crystal & symmetry & theory & calculated smallest direct band-gap energy E$_{g}$,dir [eV] & calculated E$_{g}$^SOC [eV] & ρ$_{calc}$ [g/cc] & energy relative to competing phases [meV atom⁻¹] \\
\hline
ordered MgSe$_{0.5}$S$_{0.5}$ & P$\bar{4}$m2 & HSE06 & 3.81 & 3.70 & 2.71 & 22 \\